DFT results

Crystal; Symmetry; System; observed; Functional; Remark; Result
Zn5S2Se2Te; I-4m2; (100) surface, 4.0 Å film; -; AM05; -; γ_surf 0.35 J m-2
SnZn4GeSi2N8; P1; -; -; PET-OMat-S (machine-learned potential); -; "Voigt–Reuss–Hill shear modulus 93.19 GPa; Young's modulus E in the Hill approximation 234.9 GPa; highest phonon frequency at q = 0 for the cell used in the calculation 824.4 cm-1; energy relative to the composition-weighted average of Zn2GeSiN4 and Zn2SnSiN4 in their Pc forms 9.022 meV per atom"
PtSeTe; P3m1; -; -; PBEsol; -; formation energy per atom -0.41 eV atom⁻¹
rutile SnO2; P42/mnm; (100) surface, 11.9 Å film; SnO2 (P42/mnm): ionisation energy = 8.6 eV; PBEsol; -; VBM depth below vacuum 8.07 eV
ZnMg5O6; Cm; neutral O monovacancy (V_{O}) (site 2 of 6), 36-atom cell, from the pure elements; -; r2SCAN; doubtful: it includes the strain energy of another functional's geometry; energy of formation 6.97 eV
Sn3Si; P1; -; -; r2SCAN; doubtful: it includes the strain energy of another functional's geometry; mixing energy relative to Si and Sn in the R-3 structure 78.44 meV per atom
Ag2Th; P6/mmm; (11-20) facet, 12.0 Å film; -; r2SCAN+SOC; -; E_vac − E_F 3.74 eV
Lu2YN3; Immm; (010) surface, 7.2 Å film; -; r2SCAN; -; calculated VBM–CBM gap 0.56 eV
SnGeSSe; Pm; neutral Se-on-S antisite defect (Se_{S}) (next to 3 Sn), 32-atom cell; -; rev-vdW-DF2; -; "mean radial displacement of the defect's first coordination shell (positive outward) 0.084 Å; largest host-atom relaxation distance 0.090 Å"
ScGe; Cmcm; (110) facet, 11.1 Å film; -; PW91; -; density of states within about 0.2 eV of the Fermi energy 0.566 states/eV per atom
LaMnFeGe2; I-4m2; (100) surface, 8.2 Å film; -; PBE; -; "mean nearest-neighbour distance 2.498 Å; slab thickness between the outermost nuclei 6.510 Å; shortest interatomic distance 2.339 Å"
Pb2TeO5; C2/c; -; -; PBEsol; -; "a-axis lattice constant 13.01 Å; b 5.757 Å; cell parameter along the c axis 7.557 Å"
MoZrN2; P-6m2; (11-20) facet, 4.4 Å film; -; PBEsol; -; E_vac − E_F 3.67 eV
Ga7InSe8; P3m1; neutral Li interstitial (Li_{i}), 48-atom cell, from the pure elements; -; PBE+D3(BJ); doubtful; energy of formation -0.37 eV
HfPN3; Amm2; Ge substituting for P (Ge_{P}), 1 in 6; -; PBEsol; -; substitution energy 1.95 eV
Rh; -; (111) thin film, about 11 Å thick; -; PBEsol; -; E_vac − E_F 5.32 eV